DFT results

When the (110) surface of cubic TaW7 (#229) is calculated with r2SCAN, the adsorption energy of intact H2 (r²SCAN) is -0.44 eV.
We ran r2SCAN on the (111) surface of cubic ruthenium monophosphide (#198) and found that its adsorption energy of intact H2 (r²SCAN) is -0.62 eV.
When the (001) surface of orthorhombic Ba4P2S (#62) is calculated with r2SCAN, the adsorption energy of intact H2 (r²SCAN) is -0.08 eV.
When the (20-1) surface of monoclinic lanthanum oxide (#12) is calculated with r2SCAN, the adsorption energy of intact H2 (r²SCAN) is -0.09 eV.
When the (110) surface of triclinic InGa7O12 (#2) is calculated with r2SCAN, the adsorption energy of intact H2 (r²SCAN) is -0.08 eV.
We ran r2SCAN on the (01-14) surface of trigonal Y6AuTe5 (#164) and found that its adsorption energy of intact H2 (r²SCAN) is -0.17 eV.
When the (010) surface of ZnTaNbO6 (C2/m) is calculated with r2SCAN, the adsorption energy of intact H2 (r²SCAN) is -0.19 eV.
We ran r2SCAN on the (100) surface of orthorhombic Pr3Tb3Al2Br6 (#69) and found that its adsorption energy of intact H2 (r²SCAN) is -0.30 eV.
We ran r2SCAN on the (100) surface of cubic tantalum pentoxide (#225) and found that its adsorption energy of intact H2 (r²SCAN) is -0.10 eV.
When the (100) surface of cubic AgCr2O4 (#227) is calculated with r2SCAN, the adsorption energy of intact H2 (r²SCAN) is -0.20 eV.
When the (114) surface of orthorhombic Mg8TiHg5Zn2 (#25) is calculated with r2SCAN, the adsorption energy of intact H2 (r²SCAN) is -0.36 eV.
When the (1-22) surface of Y6Mg3O2N2Se6F2 (P-1) is calculated with r2SCAN, the adsorption energy of intact H2 (r²SCAN) is -0.17 eV.
When the (113) surface of NbCuAu7In (Cm) is calculated with r2SCAN, the adsorption energy of intact H2 (r²SCAN) is -0.60 eV.
When the (-121) surface of V2Mo2O7 (P-1) is calculated with r2SCAN, the adsorption energy of intact H2 (r²SCAN) is -0.29 eV.
When the (010) surface of wolframite-type gallium tantalate is calculated with r2SCAN, the adsorption energy of intact H2 (r²SCAN) is -0.07 eV.
We ran r2SCAN on the (001) surface of monoclinic CoGeSe (#14) and found that its adsorption energy of intact H2 (r²SCAN) is -0.46 eV.
When the (001) surface of orthorhombic Rh2SnTe (#31) is calculated with r2SCAN, the adsorption energy of intact H2 (r²SCAN) is -0.46 eV.
When the (10-11) surface of TaNb4S4 (R3m) is calculated with r2SCAN, the adsorption energy of intact H2 (r²SCAN) is -0.47 eV.
We ran r2SCAN on the (01-12) surface of trigonal La3BiS2 (#164) and found that its adsorption energy of intact H2 (r²SCAN) is -0.10 eV.
When the (110) surface of LiPd2ScTe2 (P-4m2) is calculated with r2SCAN, the adsorption energy of intact H2 (r²SCAN) is -0.25 eV.
We ran r2SCAN on the (010) surface of AcSi (Cmcm) and found that its adsorption energy of intact H2 (r²SCAN) is -0.11 eV.
We ran r2SCAN on the (100) surface of double perovskite strontium yttrium tantalate and found that its adsorption energy of intact H2 (r²SCAN) is -0.15 eV.
When the (10-1) surface of monoclinic Y4Ga2O9 (#14) is calculated with r2SCAN, the adsorption energy of intact H2 (r²SCAN) is -0.17 eV.
When the (010) surface of tugarinovite (molybdenum dioxide) is calculated with r2SCAN, the adsorption energy of intact H2 (r²SCAN) is -0.29 eV.
We ran r2SCAN on the (100) surface of monoclinic HfTaO3N (#4) and found that its adsorption energy of intact H2 (r²SCAN) is -0.27 eV.
We ran r2SCAN on the (111) surface of In3O4 (Fd-3m) and found that its adsorption energy of intact H2 (r²SCAN) is -0.12 eV.
When the (010) surface of monoclinic MgZn2O3 (#9) is calculated with r2SCAN, the adsorption energy of intact H2 (r²SCAN) is -0.22 eV.
We ran r2SCAN on the (0001) surface of trigonal BaMnO2 (#152) and found that its adsorption energy of intact H2 (r²SCAN) is -0.10 eV.
We ran r2SCAN on the (001) surface of monoclinic V3WO10 (#6) and found that its adsorption energy of intact H2 (r²SCAN) is -0.12 eV.
When the (021) surface of orthorhombic ThSnGe (#63) is calculated with r2SCAN, the adsorption energy of intact H2 (r²SCAN) is -0.14 eV.
We ran r2SCAN on the (100) surface of cubic La3AlBr3 (#221) and found that its adsorption energy of intact H2 (r²SCAN) is -0.22 eV.
When the (100) surface of double perovskite strontium aluminum tantalate is calculated with r2SCAN, the adsorption energy of intact H2 (r²SCAN) is -0.14 eV.